Calculated properties

[r2SCAN+U] trigonal HgCrAsO6 (P312): magnetic moment per atom = 0.11 Bohr magnetons per atom
[r2SCAN+U] monoclinic MnFeSi2O6 (C2/c): Si–O nearest-neighbor distance = 1.61 angstrom, Fe–O nearest-neighbor distance = 1.96 angstrom, Mn–O nearest-neighbor distance = 2.13 angstrom